First-principles data

Crystal	Space group	System	Method	Remark	Result
the product complex of the gas-phase reaction Si(OCH3)3(CH2CH2CH3) + HOSiH2OSiH2OH → Si(OCH3)2(CH2CH2CH3)(OSiH2OSiH2OH) + CH3OH	-	singlet; second reactant: a molecular model of a pair of neighbouring silanols; surface modeled: silica	ωB97X-D3(BJ)	-	r(Si–O) of the scissile bond 3.78 Å; Si-O Mayer bond order (bond broken by the reaction) 0.00; r(H–O) of the scissile bond 2.82 Å; H-O Mayer bond order (bond broken by the reaction) 0.00; Si-O bond distance (bond that forms during the reaction) 1.63 Å; MBO of the Si–O bond that forms in the reaction 1.16
amorphous Si3N4 with 4.3 NH2 and 4.3 NH per 100 Å² of surface	-	MoCl5 adsorbed on a full inhibitor layer of pinacolborane (bound by HBpin + H* → BC6H12O2* + H2; 1.7 per nm²), less one molecule per cell,, 1.16 nm² periodic slab model	transition-state theory on r2SCAN+rVV10	not checked against measurements; one patch of a glass that a learned potential made; the slab has a lower form; with estimated vibrations	Arrhenius activation energy E_a,des for desorption of the intact molecule, T = 400 °C 1.56 eV; log10 of the pre-exponential factor for molecular desorption in s⁻¹ at 400 °C 19.7; lg(k_des/s⁻¹), molecular desorption, T = 250 °C 4.6; lg(k_des/s⁻¹), molecular desorption, T = 400 °C 8.0; lg(k_des/s⁻¹), molecular desorption, T = 550 °C 10.1
electron-induced dipolar dissociation (DD) of an isolated RhF molecule into Rh⁺ and F⁻	-	-	CCSD(T)//ωB97X-D3(BJ)	not checked against measurements; an atom's spin-orbit lowering may be too small	0 K thermochemical limit for the reaction 8.05 eV
gaseous YCl	-	-	ωB97M-V//PBE0-D3(BJ)	-	ground-state multiplicity 1
Si(111) with one H bonded to every outermost Si atom	-	etch step (*Si)3SiF + HF(g) + HF(g) → (*Si)2SiF2 + *SiH + HF(g) (HF breaking the Si-Si back bond, with a second HF as the proton's relay), in-plane supercell area: 1.15 nm2	ωB97M-V//r2SCAN+rVV10	not checked against measurements	pre-reaction coadsorption energy of both molecules, negative when bound -0.67 eV; reaction energy ΔE = E(separated products) − E(separated reactants) -0.65 eV; ΔE from separated reactants to adsorbed products, prior to desorption -0.89 eV; product desorption energy 0.23 eV
a-InGaZnO4 model prepared by cooling at 270 K/ps	-	Ga atom (bonded to 4 O; 3.41 Å from the defect) at interstitial H (charge -1; as a hydroxyl; nearest metals Zn at 2.5 Å, Ga at 2.8 Å, In at 2.9 Å, Zn at 3.0 Å and Ga at 3.1 Å)	r2SCAN	such values missed their lab check; a learned potential made the glass; metals trap two of the electrons, and in HSE06 such forms are almost never as stable as charge +1; includes a lasting rearrangement of the glass	nuclear quadrupole coupling constant C_Q of ⁷¹Ga 27.6 MHz; asymmetry parameter of the nuclear quadrupole interaction 0.69
isolated neutral In–Tl atom pair	-	lowest-energy state found, with respect to the isolated atoms	scalar-relativistic ωB97M-V	not checked against measurements	energy relative to the separated atoms at R = 0.9 Å 528.7 eV; energy relative to the separated atoms at R = 1 Å 338.0 eV; energy relative to the separated atoms at R = 1.1 Å 221.1 eV
Pca2₁ ZrO2	-	(001) film, +1% biaxial strain, single domain, axis 1 = long axis, axis 3 ∥ P (fluorite reference)	LDA	not checked against measurements	piezoelectric coefficient e33 -2.06 C/m²; piezoelectric coefficient e31 -1.64 C/m²; piezoelectric coefficient e32 -1.78 C/m²; piezoelectric coefficient e15 -0.30 C/m²; piezoelectric coefficient e24 0.70 C/m²
SiMe2(NMe2)2 adsorbed on Si0.5Ge0.5(100), with OH on each dimer's Si and H on its Ge, on alternate sides of the row	-	molecular adsorption, coverage 0.82 nm⁻²	ωB97M-V//r2SCAN+rVV10	not checked against measurements; one random arrangement of the alloy	E_ads (negative for stable adsorption) -0.88 eV
gas-phase reaction [ZnMe(NEt2)]2 → 2 ZnMe(NEt2)	-	-	a collision-limit estimate on PBE0-D3(BJ)	not checked against measurements	maximum possible log10 k∞ at 200 °C, k∞ in s⁻¹ 7.0; maximum possible log10 k∞ at 300 °C, k∞ in s⁻¹ 9.2; maximum possible log10 k∞ at 400 °C, k∞ in s⁻¹ 10.7
HNEtMe adsorbed on bare TiN(100)	-	molecular adsorption, coverage 0.86 nm⁻²	r2SCAN+rVV10	-	adsorbate charge state from Bader charge analysis (net charge, electron gain negative) -0.01 e; adsorbate-induced work function change -0.59 eV
Si4O5N2 (amorphous)	-	one Ne atom, most stable site in a single supercell, center 2.79 Å from the nearest unperturbed host atom, shortest guest–host distance d(Ne–O) = 2.82 Å	PBE0-D3(BJ) on r2SCAN+rVV10 geometries	not checked against measurements; a learned potential made the glass	energy of solution from the gas phase (negative if energetically favourable) -0.04 eV
second intermediate in the aqueous cleavage of the Ge-O bond of Ge(OH)3-OGeH3 (a cluster model of GeO2) by H2O2 (keeping its O-O bond)	-	3 further explicit waters, etchant at 1 mol/L, associative path; at this point: adduct	ωB97M-V/SMD//B3LYP-D4	-	Ge–O(leaving group) Wiberg bond index 0.57; IAO charge on the central Ge atom 1.71 e; q_IAO(leaving O) -0.89 e
gaseous BCl2(Me-amd)	-	name: dichloro(N,N'-dimethylacetamidinato)borane	ωB97M-V//ωB97X-D3(BJ)	-	N 2p character of the orbital vacated on vertical ionization 80 %; H 1s character of the orbital vacated on vertical ionization 10 %; Cl 3p character of the orbital vacated on vertical ionization 5 %; r.m.s. radius of the orbital that loses an electron on vertical ionisation 1.8 Å
α-Ga2O3	R-3c	As on O's site, with the pure elements as reservoirs	HSE06	an unsure finite-size correction; not checked against measurements	formation energy at the VBM for charge state +7 -5.77 eV
gaseous Ga(SiH3)3	-	name: tris(silyl)gallium	binary-encounter-Bethe (BEB) theory on Hartree-Fock orbitals with an ωB97M-V threshold	not checked against measurements	electron-impact TICS at 10 eV 0.437 Å²; electron-impact TICS at 12 eV 1.36 Å²; electron-impact TICS at 15 eV 3.65 Å²; electron-impact TICS at 20 eV 7.92 Å²; electron-impact TICS at 30 eV 13.4 Å²; electron-impact TICS at 50 eV 16.6 Å²